compound; symmetry; system; functional; remark; result
amorphous In-Ga-Zn-O (In:Ga:Zn = 10:1:1); -; In atom (bonded to 5 O at 2.07 to 2.56 Å), sample 5, generated by quenching, no defect introduced; HSE06 on r²SCAN geometries; "such values missed their lab check, which had only other elements; a learned potential made the glass"; ¹¹⁵In C_Q 249 MHz
SiH3SiHSiH3 on Co/Si-terminated CoSi(100) with preadsorbed acac (2.6 nm⁻²); -; 1.56 nm² cell, acac: acetylacetonate; optB88-vdW//rev-vdW-DF2; "the same calculation in rev-vdW-DF2 missed its lab check on clean surfaces; the clean surface's cell may differ in width"; change in E_ads with respect to the pristine surface (positive = less strongly bound) 2.05 eV
hydroxylated α-Al2O3(0001), with 15.3 bridging OH per nm²; -; reaction Ni(CO)4 → Ni(CO)3* + CO (neutral ligand's displacement), 1.37 nm² cell; RPBE//r²SCAN+rVV10; not checked against measurements; "pre-reaction adsorption energy, negative when bound 0.31 eV; energy of the separated products relative to the separated reactants 1.11 eV; energy change from separated reactants to products still adsorbed on the surface 1.16 eV; desorption energy E_des (gaseous product) -0.06 eV"
VN (vanadium nitride); P-6m2, No. 187; diffusion of interstitial Cl, Cl substitutional on a N site by kick-out in the ground state, highest saddle of [001] migration, Cl coordinated by 2 N + 3 V, host N atoms off their lattice sites; r2SCAN; -; "net Bader charge of chlorine -0.54 e; V_Bader(Cl) 11.5 Å3"